First-principles data

DFT-PBEsol run on tetragonal Mn2Ga (I4/mmm) finished: E_f = -0.10 eV/atom
DFT-r2SCAN run on tetragonal Mn4RuIr2Ga (I-4m2) finished: E_f = -0.32 eV/atom
r2SCAN+U+rVV10 run on Cu3(SeO3)2F2 (C2/m) finished: E_f = -1.05 eV/atom
r2SCAN+rVV10 run on tetragonal LaYNiS5 (P4/nmm) finished: E_f = -1.55 eV/atom
r2SCAN+rVV10 run on HfSbSiSe6 (C2/m) finished: E_f = -0.72 eV/atom
DFT-r2SCAN run on ZrFe2Cu (R3m) finished: E_f = -0.14 eV/atom
r2SCAN+rVV10 run on orthorhombic NaSrAuHgAs2 (Pmma) finished: E_f = -0.67 eV/atom
r2SCAN+rVV10 run on monoclinic La3GaP4 (P2/m) finished: E_f = -1.36 eV/atom
r2SCAN+rVV10 run on tetragonal LiAgTe (I-4c2), nonmagnetic calculation finished: E_f = -0.60 eV/atom
r2SCAN+rVV10 run on hexagonal Pt2SnSe2 (P63/mmc), nonmagnetic calculation finished: E_f = -0.37 eV/atom
DFT-r2SCAN run on orthorhombic Mo2Pt3 (Immm) finished: E_f = -0.32 eV/atom
DFT-r2SCAN run on orthorhombic Y2MoN4 (Pnma) finished: E_f = -1.35 eV/atom
DFT-r2SCAN run on tetragonal Li3Y2InF12 (I41/a) finished: E_f = -3.69 eV/atom
r2SCAN+rVV10 run on monoclinic CuAu5Se3 (P21/m) finished: E_f = 0.02 eV/atom
vdW-DF3-opt2 run on trigonal Ge2As2Te5 (P-3m1) finished: E_f = -0.04 eV/atom
r2SCAN+U run on monoclinic Li12MnO7 (C2) finished: E_f = -2.01 eV/atom